With r2SCAN, we obtain for In on Ge's site next to interstitial H in diamond-cubic Ge in Fd-3m (at the measured lattice, charge 0, Cs symmetry, local vibrational mode: the highest of 3, mainly a stretch of Ge-H) (remark: the cell may be too small; rough, as the stretch pulls hard on its neighbours) an isotope shift of the harmonic wavenumber (D in place of the defect's H) of -600.5 cm-1 and a harmonic H/D wavenumber ratio (D in place of the defect's H) of 1.409.

Calculations on a full inhibitor layer of FC6H4NH2 (bound by FC6H4NH2 → C6H5NF* + ½ H2) on clean (0001) surface of ruthenium (1.57 nm² cell, 2.5 molecules per nm²) with RPBE//r²SCAN+rVV10 (remark: r2SCAN+rVV10 missed its lab check on layers' densities and losses) yield a mean reaction energy per molecule of 0.12 eV and a reaction energy of putting back the most weakly held molecule of 0.64 eV.

With rev-vdW-DF2, we obtain for the reaction cyclo[C(CHC)CHCHCHCHCH]* → cyclo[C(CC)CHCHCHCHCH]* + H* on Mo(111) (remark: not checked against measurements) a reaction energy (each species adsorbed separately) of -0.12 eV.

Calculations on an O atom (bonded to 2 Al at 1.87 to 1.89 Å and 2 Hf at 2.19 Å; 0.3 Å into the amorphous HfO2 from the interface) in a stack of amorphous HfO₂ on an amorphous Al₂O₃ substrate with HSE06 (remark: one small model of the interface) yield an intrinsic-atomic-orbital (IAO) charge of O (ground state) of -0.84 e.

With r²SCAN+rVV10, we obtain for P21/c HfO₂ co-doped with 3.12% Y and 3.12% Sc on the cation sublattice, charge-compensated by vacancies on 1.56% of O sites (stress-free, one quasi-random Hf30YScO63 cell) an effective coordination number of Y of 6.7, a mean bond length of Y of 2.246 Å, an effective coordination number of Hf of 6.7, a mean bond length of Hf of 2.124 Å, an effective coordination number of Sc of 5.9 and a mean bond length of Sc of 2.109 Å.

With ωB97M-V/SMD//B3LYP-D4, we obtain for the transition state in the aqueous cleavage of the Al-N bond of Al(OH)2(H2O)-NHAl(OH)2(H2O) (a cluster model of AlN) by OH⁻ (3 further explicit waters, etchant at 1 mol/L, hydrolysis; at this point: Al-N breaks) a Al-N Wiberg bond order (bond to the leaving group) of 0.13, an intrinsic atomic orbital charge on the central Al of 1.50 e and an intrinsic atomic orbital charge on the leaving N of -1.07 e.

Calculations on an ordered monolayer of the phosphonic acid C11H25O3P (R-PO(OH)2 → RPO3H* + H*, R = undecyl, H* on a surface anion) on clean α-Al₂O₃(0001) surface with BEEF-vdW on rev-vdW-DF2 geometries (remark: not checked against measurements; a small difference, which magnifies errors; at one density or more, protons moved, so the layer isn't quite the equation's product; at one density or more, includes a rearrangement of the surface) yield a reaction energy per added molecule (on going from 2.56 to 3.41 per nm², negative if favourable) of -2.1 eV and a reaction energy per added molecule (on going from 3.41 to 5.11 per nm², negative if favourable) of -2.1 eV.

With r2SCAN, we obtain for a vacancy of O next to a vacancy of O in cubic Sc2O3 in Ia-3 (charge 0, atom: Sc with 4 O at 2.12 Å, 2.1 Å from the defect) (remark: leaves out electrons in basins with no nucleus) a Bader charge of Sc (ground state) of 1.56 e and a change in the Bader charge of Sc (from the perfect crystal) of -0.51 e.

Calculations on the reaction HfCpCl3 → Hf(C5H5)Cl2* + Cl* (HfCpCl3 = trichloro(cyclopentadienyl)hafnium) at a full inhibitor layer of acetylacetone (enol) (bound by Hacac → C5H7O2* + ½ H2; 2.7 per nm²), less one molecule per cell, on clean (110) surface of tungsten (1.48 nm² cell) with optB88-vdW//r²SCAN+rVV10 (remark: not checked against measurements) yield a transition-state energy (relative to the separated reactants) of -1.81 eV, an activation barrier (from the adsorbed state) of 0.33 eV and a reaction energy (from the separated reactants to the adsorbed products) of -1.96 eV.

Calculations on gaseous GeH(OH) (name: hydrido(hydroxo)germanium) with binary-encounter-Bethe (BEB) theory on Hartree-Fock orbitals with an ωB97M-V threshold (remark: not checked against measurements) yield a total electron-impact ionization cross section at 10 eV of 0.147 Å², a total electron-impact ionization cross section at 12 eV of 0.585 Å², a total electron-impact ionization cross section at 15 eV of 1.27 Å², a total electron-impact ionization cross section at 20 eV of 2.53 Å², a total electron-impact ionization cross section at 30 eV of 4.26 Å² and a total electron-impact ionization cross section at 50 eV of 5.49 Å².

Calculations on an N atom (bonded to 2 C and Ti; accepting an H bond from O; one of 3 alike) of intact adsorbed Ti(NMe2)4 on amorphous InGaZnO₄ with 6.9 OH groups/nm² (coverage 0.86 per nm²) with HSE06 ΔSCF on r²SCAN+rVV10 geometries (remark: not checked against measurements; one small patch, and a learned potential made the glass; the surface is metastable, as it has a lower form) yield a core-level N 1s binding-energy shift (relative to N bonded to 2 C and Ti in gaseous Ti(NMe2)4) of -0.36 eV.

Calculations on a substrate-free HfO₂ film with a thickness of 6 cation layers, cut parallel to the (001) plane of the polar Pca21 crystal (polar axis c, at -1.5% biaxial strain, with 1 × (OH⁻ added on the positive face and H⁺ added on the negative face) per 25 Å² cell) with r²SCAN+rVV10 (remark: not checked against measurements; sensitive to the arrangement of H; the k-mesh can miss a band edge) yield an electron affinity (from the bulk band edge, polarization's positive face) of 1.89 eV and an electron affinity (from the bulk band edge, polarization's negative face) of 2.22 eV.

With r²SCAN + Kubo-Greenwood on PBEsol geometries, we obtain for aluminum atoms randomly occupying zirconium lattice sites in ZrAl₃ in I4/mmm (D023 structure, 5.8 per 100 lattice sites, or 23% of the Zr sites, atoms at rest, averaged over directions) (remark: not checked against measurements) a residual resistivity of 103 μΩ cm and a residual resistivity per defect concentration of 18 μΩ cm per % of sites.

With PBEsol, we obtain for vanadium at a substitutional site in diamond cubic Si (charge -1, 2 unpaired electrons) (remark: from a small supercell, whose images affect the defect strongly) a distance from V to Si (the 4 nearest Si) of 2.40 Å and a stretching force constant between V and Si (the 4 nearest Si) of 8.2 eV/Å².

Calculations on CH2CHCHCHO adsorbed on Ir(211) with RPBE//rev-vdW-DF2 (remark: the same calculation in rev-vdW-DF2 missed its lab check) yield a formation energy (against CH4(g), H2O(g) and H2(g)) of 3.73 eV.

Calculations on a manganese interstitial defect in CuAu-I ordered GaInAs₂ (an ordered alloy, in the lowest form on its migration path) with HSE06 (remark: not checked against measurements) yield a lowest principal value of the elastic dipole (positive if it expands the crystal) (charge +2, Fermi level at the valence band top) of 5.3 eV, a middle principal value of the elastic dipole (positive if it expands the crystal) (charge +2, Fermi level at the valence band top) of 9.7 eV and a highest principal value of the elastic dipole (positive if it expands the crystal) (charge +2, Fermi level at the valence band top) of 9.7 eV.